B3LYP-D4/C-PCM run on second transition state for Si–O bond breaking in SiO₂ wet etching by aqueous F⁻ (cluster model Si(OSiH₃)₂(OH)-OSiH₃), 3 further explicit waters, etchant at 1 mol/L, associative path; at this point: Si-O breaks finished: Si-O distance (bond to the leaving group) = 2.392 Å, magnitude of the imaginary frequency = 168 cm-1
ωB97M-V//ωB97X-D3(BJ) run on Cl⁻ formation from gas-phase YCl₂(SH)⁻ by neutral loss of YCl(SH) (remark: not checked against measurements) finished: dissociation energy at 0 K = 3.18 eV
HISS run on Si dangling bond (backed by two N and one O) with P in place of the Si near the interface of SiO2 on Si3N4, 0.7 angstroms inside the Si₃N₄ (amorphous) from interface 2 (remark: one site in one model; the same calculation in HSE06 missed its lab check) finished: transition level above valence band of amorphous Si3N4 (0/-1) = 3.19 eV
PBEsol on HSE06 geometries run on indium gallium zinc oxide (space group P2/m, monoclinic), indium monovacancy (V_In), Ga and Zn ordered in rows, charge -1, spin 1, on the In site with 6 O at a mean 2.19 Å, about C2h symmetry, nucleus: In with 6 O at 2.12 to 2.28 Å, 3.98 Å from the atom with the most spin, mean of 2 alike (remark: this charge is never the stable one; the isotropic part lacks core polarization) finished: isotropic ¹¹⁵In hyperfine coupling a = -13.1 MHz, axial ¹¹⁵In hyperfine coupling b (A∥ = a + 2b) = 0.04 MHz
r2SCAN run on the asymmetric 90° grain boundary (-2 -2 1)/(1 2 -2) in C49 ZrSi2 (remark: not checked against measurements; nearly the same lattice carries on across it, as at a twin) finished: grain boundary energy = 0.82 J/m²
B2GP-PLYP-D3(BJ)//ωB97X-D3(BJ) run on RuH₂Cl₂ → RuHCl₂ + H (gas phase) (remark: not checked against measurements) finished: bond dissociation energy at 0 K = 2.43 eV
r²SCAN with half a core hole run on amorphous In-Zn oxide (In:Zn = 1:3), O atom (neighbours Zn at 1.89 Å (which has 4 O), Zn at 1.98 Å (5 O), In at 2.13 Å (6 O), In at 2.22 Å (4 O); 3.19 Å from the defect) at an O vacancy (charge 0; the missing O was bonded to 2 In and 2 Zn; nearest metals Zn at 1.5 Å, In at 1.9 Å, In at 2.4 Å, Zn at 2.6 Å and Zn at 3.0 Å), 1 eV broadening, energy scale calibrated to ZnO's measured peak (remark: such values missed their lab check; a learned potential made the glass; it may ionize in a larger cell; includes a lasting rearrangement of the glass) finished: onset of the O K-edge absorption (where the cross-section reaches 0.25 Mb) = 531.26 eV, centroid of the O K-edge absorption (over 528 to 548 eV) = 538.77 eV, peak energy of the O K-edge absorption (1st of 2 peaks) = 538.4 eV, peak energy of the O K-edge absorption (2nd of 2 peaks) = 545.2 eV
LAK with a full core hole on r²SCAN geometries run on amorphous mixed oxide of indium, gallium and zinc in the atomic proportions 5:1:6, O atom (neighbours Zn at 1.93 Å (which has 4 O), Zn at 1.96 Å (4 O), In at 2.09 Å (6 O)), quenched sample no. 3, free of defects, convolved with a 1 eV broadening function, energies calibrated on the observed peak of ZnO (remark: not checked against measurements; a learned potential made the glass) finished: peak cross-section of the O K-edge absorption (1st of 4 peaks) = 1.00 Mb, peak cross-section of the O K-edge absorption (2nd of 4 peaks) = 0.73 Mb, peak cross-section of the O K-edge absorption (3rd of 4 peaks) = 0.58 Mb, peak cross-section of the O K-edge absorption (4th of 4 peaks) = 0.42 Mb
PBEsol + Landauer transport run on Σ7 (21-30)[0001] symmetric tilt grain boundary in hcp Os (remark: the same calculation in r2SCAN missed its lab check) finished: specific resistance = 1.47 fΩ m², mean electron reflection probability = 63.3 %, Landauer conductance per area = 0.4313 ×10¹⁵ S/m²
r²SCAN + T-matrix and Boltzmann transport run on 4H-SiC (space group P63mc), Mn on Si's site, 4H polytype, quasi-cubic (k) Si site, charge -2, 5 unpaired electrons, no free-carrier scattering, 1e20 defects/cm³, averaged over directions (remark: this method missed its lab check on dopants that give free carriers; the defect's scattering is probably a little low; leaves out scattering by the defect's spin or reorientation) finished: lattice thermal conductivity at 300 K (free paths limited by boundaries to 20 nm) = 24.8 W/(m K), lattice thermal conductivity at 300 K (free paths limited by boundaries to 100 nm) = 52.4 W/(m K), lattice thermal conductivity at 300 K (free paths limited by boundaries to 1000 nm) = 96.7 W/(m K)
r2SCAN run on wurtzite AlN (space group P63mc), C on N's site, charge -1 finished: on-site force constant of C (softest direction) = 24.2 eV/Å², on-site force constant of C (intermediate direction) = 27.2 eV/Å², on-site force constant of C (stiffest direction) = 27.3 eV/Å²
CCSD(T)//ωB97X-D3(BJ) run on removal of OH from gaseous SiH₂(OH) to leave SiH₂ (remark: not checked against measurements) finished: bond dissociation energy at 0 K = 4.22 eV